DFT results

We ran rev-vdW-DF2 on the band of the Ge-H stretch of GeH bonded to three Ge (one mode per cell) at the reacting site before the step GeH3(g) + H* → GeH4(g) (at a surface Ge atom) on H-covered Ge(111) (1.2 nm² cell) and found that its harmonic normal-mode frequency is 1950 cm-1.
When gaseous AlCpH (name: (cyclopentadienyl)hydridoaluminium) is calculated with ωB97M-V//ωB97X-D3(BJ) (remark: not checked against measurements), the vertical ionization energy is 6.37 eV, the adiabatic ionization energy (AIE) is 5.24 eV, the VEA is 0.29 eV, the adiabatic electron affinity EA_ad (anion undergoes rearrangement) is 1.20 eV and the vertical detachment energy of the rearranged anion is 2.11 eV.